| Crystal | Symmetry | Case | Functional | Remark | Result |
|---|---|---|---|---|---|
| zincite (zinc oxide) | - | Mg(Zn)-Mg(Zn) pair | HSE06 hybrid DFT | - | net spin moment (charge 0) 0 μB |
| (101̄4)-oriented ilmenite-type lithium niobate surface | - | O termination above 2 O | r2SCAN meta-GGA | - | outer atoms move out from slab middle (O) -0.06 Å |
| Cs2HgI4 | P21/m | (10-1) surface, ending in Cs over I, from the bulk band edges | HSE06 hybrid DFT | - | ionization energy 5.7 eV |
| C₂₀H₁₄N₂O₈ | P1̄, no. 2 | F(O) center, 2i site, fractional coordinates 0.01, 0.84, 0.11, in equilibrium with the competing phases the host would decompose into | r2SCAN+rVV10 with HSE06 band edges | further charges may be stable | formation energy with Fermi level in mid gap 1.11 eV |